DFT results

Cu2ScO4 [C2/c, monoclinic]; r2SCAN+U; maximum local magnetic moment 0.63 μ_B; magnetization 0.00 T; E(lowest non-FM order) − E(FM) -5 meV per magnetic atom
SmAlO3 perovskite; GGA-PBEsol; f-electron excitation energy to the unoccupied bands in the Hubbard-I approximation 7.6 eV
Ca2LaBiO6 [Pc, monoclinic], no spin; r2SCAN+rVV10; theoretical density 5.96 g cm⁻³; atomisation energy per atom 5.49 eV/atom
Zr5AuIn2 [P4/mmm, tetragonal]; GGA-PBEsol; average volume per atom 20.8 Å³/atom